DFT results

Within r²SCAN ΔSCF, Hf<sub>Ga</sub> in GaAs (gallium arsenide) (charge +1, atom: As with 3 Ga at 2.48 Å and 1 Hf at 2.57 Å, 2.6 Å from the defect) (remark: such values missed their lab check; one k-point can split like atoms by about 0.3 eV) is found to have an As 3d BE shift vs. pristine crystal of 0.12 eV, an As 3d initial-state CLS vs. defect-free bulk of 0.05 eV and a final-state contribution to the As 3d core-level shift relative to the perfect crystal of 0.07 eV.